Computed values

When Zr6CN3 [R3] is calculated with r2SCAN, the imaginary part of the interband dielectric function at 0.5 eV is 55, the imaginary part of the interband dielectric function at 0.75 eV is 33, the imaginary part of the interband dielectric function at 1 eV is 26, the imaginary part of the interband dielectric function at 1.25 eV is 24, the imaginary part of the interband dielectric function at 1.5 eV is 16 and the imaginary part of the interband dielectric function at 2 eV is 12.
When RhPdGa [I4mm, No. 107] is calculated with r2SCAN, the imaginary part of the interband dielectric function at 0.5 eV is 35, the imaginary part of the interband dielectric function at 0.75 eV is 34, the imaginary part of the interband dielectric function at 1 eV is 33, the imaginary part of the interband dielectric function at 1.25 eV is 32, the imaginary part of the interband dielectric function at 1.5 eV is 24 and the imaginary part of the interband dielectric function at 2 eV is 18.
We ran r2SCAN on YSc2MgRh4 [R-3m, No. 166] and found that its imaginary part of the interband dielectric function at 3 eV is 9.1 and its imaginary part of the interband dielectric function at 5 eV is 12.
When Ag6ZnGa8 [R-3, No. 148] is calculated with r2SCAN, the imaginary part of the interband dielectric function at 0.5 eV is 137, the imaginary part of the interband dielectric function at 0.75 eV is 85, the imaginary part of the interband dielectric function at 1 eV is 66, the imaginary part of the interband dielectric function at 1.25 eV is 51, the imaginary part of the interband dielectric function at 1.5 eV is 40 and the imaginary part of the interband dielectric function at 2 eV is 26.
When TiOsP [P-62m, No. 189] is calculated with r2SCAN, the imaginary part of the interband dielectric function at 3 eV is 18 and the imaginary part of the interband dielectric function at 5 eV is 9.1.
We ran r2SCAN on RbAu2Tl2 [C2/m, No. 12] and found that its imaginary part of the interband dielectric function at 3 eV is 9.1 and its imaginary part of the interband dielectric function at 5 eV is 4.0.
We ran r2SCAN on ordered MgHf0.5Ti0.5 [R3m, No. 160] and found that its imaginary part of the interband dielectric function at 3 eV is 10 and its imaginary part of the interband dielectric function at 5 eV is 4.0.
We ran r2SCAN on NaBa3Ru2O9 [P63/mmc] and found that its imaginary part of the interband dielectric function at 3 eV is 4.0 and its imaginary part of the interband dielectric function at 5 eV is 1.1.
We ran r2SCAN on LaYIr [C2/m] and found that its imaginary part of the interband dielectric function at 3 eV is 14 and its imaginary part of the interband dielectric function at 5 eV is 8.5.
We ran r2SCAN on Ba5Al5Sb [P-6m2, No. 187] and found that its imaginary part of the interband dielectric function at 0.5 eV is 24, its imaginary part of the interband dielectric function at 0.75 eV is 14, its imaginary part of the interband dielectric function at 1 eV is 25, its imaginary part of the interband dielectric function at 1.25 eV is 28, its imaginary part of the interband dielectric function at 1.5 eV is 26 and its imaginary part of the interband dielectric function at 2 eV is 17.
When Y3Pt4Ga7 [C2/m, No. 12] is calculated with r2SCAN, the imaginary part of the interband dielectric function at 3 eV is 11 and the imaginary part of the interband dielectric function at 5 eV is 8.1.
When Ba2Ni2In3 [C2/m, No. 12] is calculated with r2SCAN, the imaginary part of the interband dielectric function at 0.5 eV is 58, the imaginary part of the interband dielectric function at 0.75 eV is 35, the imaginary part of the interband dielectric function at 1 eV is 24, the imaginary part of the interband dielectric function at 1.25 eV is 21, the imaginary part of the interband dielectric function at 1.5 eV is 19 and the imaginary part of the interband dielectric function at 2 eV is 17.
When MgRh2Cu [P4/mmm, No. 123] is calculated with r2SCAN, the imaginary part of the interband dielectric function at 0.5 eV is 99, the imaginary part of the interband dielectric function at 0.75 eV is 49, the imaginary part of the interband dielectric function at 1 eV is 36, the imaginary part of the interband dielectric function at 1.25 eV is 25, the imaginary part of the interband dielectric function at 1.5 eV is 19 and the imaginary part of the interband dielectric function at 2 eV is 14.
When Zr2Pd2In [P42/mnm] is calculated with r2SCAN, the imaginary part of the interband dielectric function at 0.5 eV is 53, the imaginary part of the interband dielectric function at 0.75 eV is 38, the imaginary part of the interband dielectric function at 1 eV is 35, the imaginary part of the interband dielectric function at 1.25 eV is 33, the imaginary part of the interband dielectric function at 1.5 eV is 27 and the imaginary part of the interband dielectric function at 2 eV is 25.
When Zr4PtZn [I422] is calculated with r2SCAN, the imaginary part of the interband dielectric function at 3 eV is 12 and the imaginary part of the interband dielectric function at 5 eV is 8.8.
When antiperovskite Sc3TlC is calculated with r2SCAN, the imaginary part of the interband dielectric function at 3 eV is 17 and the imaginary part of the interband dielectric function at 5 eV is 10.